First-principles data

Formula & Theory & T$_c$ (isotropic Migdal–Eliashberg) [K] \\
\hline
A15 Cr$_3$Si & isotropic Eliashberg theory in PBEsol & 0.2 \\